DFT results

We ran r2SCAN on a Ga atom (bonded to 4 O at 1.83 to 1.87 Å) in non-crystalline InGaZnO₄ (sample 2, generated by quenching, no defect introduced) (remark: such values missed their lab check; a learned potential made the glass) and found that its NQCC C_Q for Ga-71 is -15.5 MHz and its EFG tensor asymmetry is 0.63.

We ran HSE06 on r2SCAN geometries on a single Zn interstitial in amorphous SiOₓ, x = 1.75 (net charge +2, Fermi energy at midgap, cell average over ground-state sites) (remark: not checked against measurements; the glass is a bond-switching model) and found that its insertion energy relative to an isolated Zn atom is 2.78 eV.

When the elementary step CH₃C(O)O* + O* → CH₂C(O)O* + OH* on Rh(211) is calculated with rev-vdW-DF2, the d_TS(C-H), breaking bond is 1.39 Å, the forming H-O bond distance at the TS is 1.33 Å, the rigid-slab imaginary frequency at the first-order saddle point, given as a positive number is 1579 cm^-1, the net Bader charge of the adsorbate at the transition state is -1.27 e and the ΔE_ZPE‡ for the forward reaction is -0.17 eV.

When a C atom (in C5H15N2Si; bonded to 3 H and Si, and to W of the surface) of reacted SiMe2(NMe2)2 (split into C5H15N2Si (on W) and CH3 (on W)) on pristine tungsten (110) substrate (adsorbate coverage of 0.88 per nm²) is calculated with PBEsol ΔSCF on r2SCAN+rVV10 geometries (remark: not checked against measurements; other products may be lower), the work-function-corrected C 1s BE shift (adsorbate-free surface Φ added) relative to C bonded to 3 H and Si in gas-phase Me2Si(NMe2)2 is -0.68 eV.

We ran HSE06-D3(BJ)//r2SCAN+rVV10 on the reaction N-SiH2Cl* + N2H4 → N-SiH2(NHNH2)* + HCl (co-reactant's ligand exchange; following N-H* + SiH2Cl2 → N-SiH2Cl* + HCl; the grafted Si is bonded to one NH of the surface) on β-Si3N4(0001) with 6.0 NH2 and 6.0 NH per nm² (1.50 nm² cell) (remark: r2SCAN+rVV10 missed its lab check on barriers) and found that its barrier height referenced to the adsorbed state is 0.45 eV and its transition-state energy relative to the separated reactants is 0.06 eV.

We ran r2SCAN on interstitial Co in C [Fd-3m] (charge -1) and found that its on-site IFC of Co (softest axis) is 22.5 eV/Å², its on-site IFC of Co (intermediate axis) is 55.1 eV/Å² and its Co self-force constant along the stiffest principal axis is 55.1 eV/Å².

When YNi₂Ge₂ [I4/mmm] is calculated with RPBE (remark: not checked against measurements), the aa component of the squared intraband plasma frequency, (ħω_p,aa)² is 17.2 eV² and the squared Drude plasma frequency (ħω_p)² along c is 29.2 eV².

When LiPdIn₂ [Fm-3m] (r2SCAN-relaxed structure) is calculated with PBEsol, the average Fermi velocity is 11.5 ×10⁵ m/s.